Computed values

Compound & Case & Theory & Remark & Thermodynamic threshold (T = 0 K) [eV] \\
\hline
gas-phase dissociative ionization e⁻ + MnCp(CO)2(NCMe) → Mn(CO)2(NCMe) + Cp⁺ + 2 e⁻ & NCMe: acetonitrile & B2GP-PLYP-D3(BJ)//ωB97X-D3(BJ) & not checked against measurements; the double hybrid and the other functionals disagree & 13.78 \\